Simulation summary

formula, symmetry, case, method, remark, result
Al3NAs2, P3m1, -, PBE, -, calculated electronic band gap 0.00 eV
Li2NiV3O10, Pm, -, PBE+U, -, formation energy -2.06 eV atom⁻¹
GaBN2, R3m, at 20 GPa, r2SCAN, -, atomic volume 8.1 Å³/atom
Mg2SnGeO6, R3, -, PBEsol, -, atomic volume 10.5 Å³/atom
In2NAs, R3m, -, r2SCAN, -, density of states within about 0.2 eV of the Fermi energy 0.124 states/eV per atom
Hg2SSe, P3m1, "-3.6% biaxial strain in the (0001) plane, other dimensions held", PET-MAD-S 1.6 (machine-learned potential), -, softest optical mode frequency at q = 0 (negative if unstable) 11.65 cm⁻¹
Ga5AlP6, Pm, -, PBE, -, atomic volume 20.9 Å³/atom
Al2AsP, P-4m2, -1.5% uniaxial strain along [110], MACE-MPA-0 (machine-learned potential), -, E_strain 1.050 meV atom⁻¹; axial stress under uniaxial loading (tensile positive) -0.997 GPa
Sn2SrBa3O8, Amm2, -, rSCAN, -, calculated electronic band gap 3.41 eV
SnSiO4, C2, at 4.5 GPa, PBE, -, calculated electronic band gap 2.76 eV
MoMgPb2O6, I4/m, -1% biaxial strain in the (001) plane, PBE, -, calculated electronic band gap 1.47 eV
CuVCl2F, P2/m, -, PBEsol, not the ground state, density of states within about 0.2 eV of the Fermi energy 0.414 states/eV per atom; spin polarisation in the vicinity of the Fermi level 99.95 %; largest local magnetic moment (spin contribution) 2.460 μB